Calculated properties

Within GGA-PBE, tetragonal GeInSbS₄ in I4̄m2 is found to have a mean density of states in a window of roughly ±0.2 eV centred on E_F of 0.136 states/eV per atom.
Within vdW-DF2, trigonal NbHf₃Se₂Te₆ in P3m1 is found to have a mean density of states in a window of roughly ±0.4 eV centred on E_F of 0.458 states/eV per atom.